We ran GGA-PBEsol on tetragonal InSb2Sn (space group P4/mmm) (-3% biaxial strain in the (001) plane) (remark: doubtful: the k-mesh, or the interpolation on it, may be too coarse) and found that its electronic density of states near the Fermi level (within about 0.2 eV) is 0.470 states/eV per atom and its average Fermi velocity is 9.456 10⁵ m/s.